[PBE+D3(BJ)] W2MoS6 (space group Cm), -1.2% biaxial strain in the (001) plane: hole mass (harmonic mean over directions) = 0.618 m_e, energy relative to the unstrained cell = 2.860 meV/atom, mean in-plane stress, positive in tension = -2.090 GPa
[r2SCAN meta-GGA] ordered ZnTe0.25S0.25Se0.5 (space group P3m1): hole mass (harmonic mean over directions) = 0.324 m_e
[DFT-LDA] Pb5Zr3Ti2O15 (space group R3m), +2.4% biaxial strain in the (0001) plane: hole mass (harmonic mean over directions) = 1.877 m_e
[SCAN] cubic RbPbBr3 (space group Pm-3m), at 6 GPa: hole mass (harmonic mean over directions) = 0.073 m_e
[DFT (PBEsol)] YScTa2O8 (space group P2), +1.5% biaxial strain in the (001) plane (remark: doubtful): hole mass (harmonic mean over directions) = 2.696 m_e
[DFT (PBEsol)] ordered Al0.5Ga1.5O3 (space group R3), +1.6% biaxial strain in the (10-10) plane: hole mass (harmonic mean over directions) = 1.349 m_e, energy relative to the unstrained cell = 5.494 meV/atom, mean in-plane stress, positive in tension = 6.040 GPa
[r2SCAN meta-GGA] TaNb2AsO10 (space group Pm), -3% uniaxial strain along [010], other dimensions held: hole mass (harmonic mean over directions) = 1.710 m_e, energy relative to the unstrained cell = 12.18 meV/atom, uniaxial stress, positive in tension = -9.593 GPa
[r2SCAN meta-GGA] ordered In0.5Al0.5P0.5As0.5 (space group R3m), -1% biaxial strain in the (0001) plane: hole mass (harmonic mean over directions) = 0.215 m_e
[DFT-LDA] BeHgZn6S8 (space group P3m1): hole mass (harmonic mean over directions) = 0.713 m_e
[DFT (PBE)] Cs2Zn3N2Se (space group P6/mmm): hole mass (harmonic mean over directions) = 0.592 m_e
[DFT-LDA] GeZrSi2O8 (space group I-4m2): hole mass (harmonic mean over directions) = 1.935 m_e
[AM05] LaPbAlTiO6 (space group P42/mmc): hole mass (harmonic mean over directions) = 0.880 m_e
[DFT (PBEsol)] Ga2AlN3 (space group P3m1), +1.5% biaxial strain in the (0001) plane, other dimensions held: hole mass (harmonic mean over directions) = 0.613 m_e, energy relative to the unstrained cell = 7.137 meV/atom, mean in-plane stress, positive in tension = 6.848 GPa
[r2SCAN meta-GGA] HfO2 (space group C2/m) (remark: doubtful): hole mass (harmonic mean over directions) = 4.343 m_e
[DFT (PBE)] Li3Te4NbO12 (space group P1): hole mass (harmonic mean over directions) = 2.381 m_e
[rev-vdW-DF2] SiBr4 (space group P21/c), -0.75% uniaxial strain along [001] (remark: doubtful): hole mass (harmonic mean over directions) = 2.893 m_e